the gas-phase ion-pair formation e⁻ + SnMe3(GeH3) → SnMe2(GeH3)⁺ + CH3⁻ + e⁻ was studied in r2SCAN-D4//ωB97X-D3(BJ) (remark: not checked against measurements), where its thermodynamic threshold energy at 0 K equals 9.27 eV.
Within PBE0-D3(BJ)//ωB97X-D3(BJ), gas-phase dissociative attachment (e + HfF2(OH) → OH + HfF2⁻) (remark: not checked against measurements) is found to have a thermodynamic threshold energy at 0 K of 4.68 eV.
Within CCSD(T)//ωB97X-D3(BJ), the dissociative (e,2e) reaction of gas-phase AlOF2 leading to neutral AlOF and the F⁺ ion (remark: not checked against measurements) is found to have a thermodynamic threshold energy at 0 K of 22.26 eV.
the gas-phase dissociative electron attachment e⁻ + GaMeF2 → GaMeF⁻ + F was studied in B2GP-PLYP-D3(BJ)//ωB97X-D3(BJ) (remark: not checked against measurements), where its thermodynamic threshold energy at 0 K equals 3.91 eV.
the gas-phase dissociative ionization e⁻ + GeCl3(NEtMe) → GeCl2(NEtMe)⁺ + Cl + 2 e⁻ was studied in ωB97M-V//ωB97X-D3(BJ) (remark: not checked against measurements), where its thermodynamic threshold energy at 0 K equals 11.09 eV.
Within CCSD(T)//ωB97X-D3(BJ), electron-impact ion-pair formation from gas-phase Pd(OAc) giving Pd⁺ + OAc⁻ (remark: not checked against measurements) is found to have a thermodynamic threshold energy at 0 K of 8.00 eV.
the dissociation of an isolated CFBr2I molecule into CBr2I and F⁻ upon capture of a free electron was studied in r2SCAN-D4//ωB97X-D3(BJ) (remark: not checked against measurements), where its thermodynamic threshold energy at 0 K equals 0.97 eV.
the gas-phase dissociative electron attachment e⁻ + CH2OMe → OCH3 + CH2⁻ (parent molecule: methoxymethyl radical) was studied in PBE0-D3(BJ)//ωB97X-D3(BJ) (remark: not checked against measurements), where its thermodynamic threshold energy at 0 K equals 3.52 eV.
the gas-phase dissociative ionization e⁻ + YCl2Br → YCl2 + Br⁺ + 2 e⁻ was studied in ωB97M-V//ωB97X-D3(BJ) (remark: not checked against measurements), where its thermodynamic threshold energy at 0 K equals 16.32 eV.
Within r2SCAN-D4//ωB97X-D3(BJ), the gas-phase dissociative ionization e⁻ + GaH2(OtBu) → GaH(OtBu) + H⁺ + 2 e⁻ (remark: not checked against measurements) is found to have a thermodynamic threshold energy at 0 K of 16.80 eV.
Within ωB97M-V//ωB97X-D3(BJ), electron-impact ion-pair formation from gas-phase POF3 giving PF3⁺ and O⁻ (remark: not checked against measurements) is found to have a thermodynamic threshold energy at 0 K of 15.37 eV.
the dissociative (e,2e) reaction of gas-phase OsOF leading to neutral OsO and the F⁺ ion was studied in ωB97M-V//ωB97X-D3(BJ) (remark: not checked against measurements; a ground state's spin is unsure; spin-contaminated; lacks the spin-orbit correction), where its thermodynamic threshold energy at 0 K equals 23.19 eV.
Within ωB97M-V//ωB97X-D3(BJ), the gas-phase dissociative electron attachment e⁻ + Co(allyl)(CO)2 → Co(allyl)(CO)⁻ + CO (remark: not checked against measurements; the double hybrid and the other functionals disagree) is found to have a thermodynamic threshold energy at 0 K of 0.35 eV.
Within ωB97M-V//ωB97X-D3(BJ), the gas-phase dissociative electron attachment e⁻ + GeHEt2 → GeHEt⁻ + C2H5 (remark: not checked against measurements) is found to have a thermodynamic threshold energy at 0 K of 1.14 eV.
the gas-phase ion-pair formation e⁻ + CF2BrI → CF2Br⁺ + I⁻ + e⁻ was studied in ωB97M-V//ωB97X-D3(BJ) (remark: not checked against measurements), where its thermodynamic threshold energy at 0 K equals 7.36 eV.
Within r2SCAN-D4//ωB97X-D3(BJ), the dissociation of an isolated TaOCl3 molecule into TaOCl2 and Cl⁻ upon capture of a free electron (remark: not checked against measurements) is found to have a thermodynamic threshold energy at 0 K of 1.36 eV.
Within CCSD(T)//ωB97X-D3(BJ), the gas-phase dissociative electron attachment e⁻ + V(O)H2 → VH2⁻ + O (remark: not checked against measurements; some of this molecule's thresholds have a large triples correction) is found to have a thermodynamic threshold energy at 0 K of 5.96 eV.
the gas-phase dissociative electron attachment e⁻ + CoHF → CoF + H⁻ was studied in B2GP-PLYP-D3(BJ)//ωB97X-D3(BJ) (remark: not checked against measurements; a ground state's spin is unsure), where its thermodynamic threshold energy at 0 K equals 2.57 eV.
Within r2SCAN-D4//ωB97X-D3(BJ), the dissociative attachment process e + SnF(NH2) → F + Sn(NH2)⁻ in the gas phase (remark: not checked against measurements) is found to have a thermodynamic threshold energy at 0 K of 4.57 eV.
gas-phase dissociative attachment (e + SiCl3(OSiH3) → SiH3O + SiCl3⁻) was studied in B2GP-PLYP-D3(BJ)//ωB97X-D3(BJ) (remark: not checked against measurements), where its thermodynamic threshold energy at 0 K equals 2.97 eV.
Within CCSD(T)//ωB97X-D3(BJ), the gas-phase dissociative electron attachment e⁻ + Al(SiMe3)Cl → AlCl⁻ + SiMe3 (remark: not checked against measurements) is found to have a thermodynamic threshold energy at 0 K of 0.91 eV.
the gas-phase dissociative electron attachment e⁻ + Nb(OH)3 → Nb(OH)2⁻ + OH was studied in B2GP-PLYP-D3(BJ)//ωB97X-D3(BJ) (remark: not checked against measurements; a ground state's spin is unsure; spin-contaminated), where its thermodynamic threshold energy at 0 K equals 4.19 eV.
Within B2GP-PLYP-D3(BJ)//ωB97X-D3(BJ), the dissociative (e,2e) reaction of gas-phase AuH leading to H⁺ and atomic Au (remark: not checked against measurements) is found to have a thermodynamic threshold energy at 0 K of 16.53 eV.
the dissociation of an isolated MoBr(CO)2 molecule into Mo(CO)2 and Br⁻ upon capture of a free electron was studied in PBE0-D3(BJ)//ωB97X-D3(BJ) (remark: not checked against measurements; a ground state's spin is unsure), where its thermodynamic threshold energy at 0 K equals 0.48 eV.
the gas-phase dissociative ionization e⁻ + NiCl2(SMe2) → NiCl(SMe2)⁺ + Cl + 2 e⁻ was studied in ωB97M-V//ωB97X-D3(BJ) (remark: not checked against measurements), where its thermodynamic threshold energy at 0 K equals 10.99 eV.
Within CCSD(T)//ωB97X-D3(BJ), the gas-phase dissociative ionization e⁻ + (CH2SiH2)3 → C3H11Si3⁺ (SMILES [CH]1[SiH2]C[SiH2]C[SiH2]1) (rearranged) + H + 2 e⁻ (parent molecule: 1,3,5-trisilacyclohexane) (remark: not checked against measurements) is found to have a thermodynamic threshold energy at 0 K of 10.12 eV.
Within PBE0-D3(BJ)//ωB97X-D3(BJ), the gas-phase dissociative electron attachment e⁻ + SnMe3(vinyl) → SnMe2(vinyl) + CH3⁻ (remark: not checked against measurements) is found to have a thermodynamic threshold energy at 0 K of 2.93 eV.
the gas-phase ion-pair formation e⁻ + MgH(OiPr) → MgH⁻ + OiPr⁺ (rearranged) + e⁻ was studied in B2GP-PLYP-D3(BJ)//ωB97X-D3(BJ) (remark: not checked against measurements), where its thermodynamic threshold energy at 0 K equals 9.14 eV.
Within ωB97M-V//ωB97X-D3(BJ), the dissociative (e,2e) reaction of gas-phase GaH(OH2) leading to neutral Ga(OH2) and the H⁺ ion (remark: not checked against measurements) is found to have a thermodynamic threshold energy at 0 K of 16.33 eV.
the gas-phase reaction e + MnCl(CO) → CO⁺ + MnCl + 2e was studied in PBE0-D3(BJ)//ωB97X-D3(BJ) (remark: not checked against measurements), where its thermodynamic threshold energy at 0 K equals 14.72 eV.
electron-impact ion-pair formation from gas-phase MoF3Cl giving MoF3⁺ and Cl⁻ was studied in CCSD(T)//ωB97X-D3(BJ) (remark: not checked against measurements), where its thermodynamic threshold energy at 0 K equals 9.25 eV.
Within r2SCAN-D4//ωB97X-D3(BJ), the gas-phase dissociative electron attachment e⁻ + Ga(iPr)3 → Ga(iPr)2⁻ + iPr (remark: not checked against measurements) is found to have a thermodynamic threshold energy at 0 K of 1.42 eV.